Computed values

a-In–Ga–Zn–O with cation ratio In:Ga:Zn = 1:3:6, O atom (bonded to 1 In, 1 Ga and 1 Zn; to 2 In, 1 Ga and 1 Zn without the defect; 3.18 Å from the defect) at an O vacancy holding one H (charge -1; as H on metal; the missing O was bonded to 2 In, 1 Ga and 1 Zn; nearest metals In at 2.0 Å, Zn at 2.0 Å, Ga at 2.5 Å, In at 2.6 Å and Zn at 3.1 Å) | LAK on r2SCAN geometries (remark: such values missed their lab check; a learned potential made the glass; the structure isn't a minimum in HSE06; metals trap two of the electrons, and in HSE06 such forms are almost never as stable as charge +1; includes a lasting rearrangement of the glass; the sign means little, as η is near 1) | quadrupole coupling C_Q of ¹⁷O -3.55 MHz